Simulation summary

Calculations on LaPb in I41/amd, #141 with TM (remark: doubtful: it includes the strain energy of another functional's geometry) yield a ΔE_f of -0.62 eV atom⁻¹.

Calculations on As2Ga6PSb3 in C2, #5 with HSE yield a ΔE_f of -0.32 eV atom⁻¹.

With r²SCAN, we obtain for Au2PdPt3Zn2 in I4mm, #107 a ΔE_f of -0.33 eV atom⁻¹.

Calculations on Al2GaIr6Zn3 in Cmmm, #65 with GGA-PBEsol yield a ΔE_f of -0.50 eV atom⁻¹.

With DFT-LDA, we obtain for Ni3RhTa2 in Amm2, #38 (remark: doubtful: it includes the strain energy of another functional's geometry) a ΔE_f of -0.37 eV atom⁻¹.

With DFT-LDA, we obtain for a freestanding sheet of PSc2Te2 in R-3m, #166 (1L) (remark: doubtful: it includes the strain energy of another functional's geometry) a ΔE_f of -1.11 eV atom⁻¹.

With rev-vdW-DF2, we obtain for Bi8S2SeTe3 in Pm, #6 a ΔE_f of -0.24 eV atom⁻¹.

With MACE-MPA-0 (machine-learned potential), we obtain for tetragonal SrZrO3 in I4/mcm a ΔE_f of -3.39 eV atom⁻¹. Measurements on SrZrO3 (Pnma) find a formation enthalpy of -3.6634 eV/atom (298 K).

Calculations on RhPtCu4 in P4/mmm with GGA-PBEsol yield a ΔE_f of -0.01 eV atom⁻¹.

With PBEsol+D3(BJ), we obtain for AsBe2N3 in Cmc21, #36 a ΔE_f of -0.67 eV atom⁻¹.

Calculations on Al5As4Ga2InSb4 in P1, #1 with SCAN (remark: doubtful: it includes the strain energy of another functional's geometry) yield a ΔE_f of -0.15 eV atom⁻¹.

With PET-MAD-S 1.6 (machine-learned potential), we obtain for AgAs3SiSn in P1, #1 a ΔE_f of -0.02 eV atom⁻¹.

With HSE, we obtain for AgAu2Ca4Pd in R-3m, #166 (remark: doubtful: it includes the strain energy of another functional's geometry) a ΔE_f of -0.61 eV atom⁻¹.

Calculations on Si5Sn3Y4 in C2, #5 with GGA-PBEsol yield a ΔE_f of -0.48 eV atom⁻¹.

Calculations on Zr2VCo3 in P63/mmc with r²SCAN yield a ΔE_f of -0.22 eV atom⁻¹.

With r²SCAN+SOC, we obtain for Al3Au4 in I4/mmm, #139 a ΔE_f of -0.38 eV atom⁻¹.